We ran r²SCAN on the (2 0 -1) face of Ca₂(C₂O₄)(O₂) (C2/m) and found that its surface energy γ is 0.42 J m-2. In experiments on Ca2(C2O4)(O2) (R-3c), the surface energy is 0.23 J/m² (single crystal, 298 K).
We ran r²SCAN on Na₂OsF₇ (Pnma) and found that its formation energy per atom is -2.40 eV per atom.